Calculated properties

crystal  space group  case  functional  remark  change in rigid work of separation per Ir atom relative to the pure crystal [eV]  critical stress σ_c for rigid cleavage, estimated at the r²SCAN peak-stress opening [GPa]  relative change in peak traction compared with the pure crystal, estimated at the r2SCAN peak opening [%]
Ru  P63/mmc  cleavage through a sheet of Ir on Ru sites in the (0001) plane, 3.95 Ir per nm² or 1 per 4 primitive cells of the plane, neutral cell, cut between atomic planes 2.13 Å apart  r2SCAN+rVV10 on r2SCAN geometries  not checked against measurements  -0.26  41.7  -0.8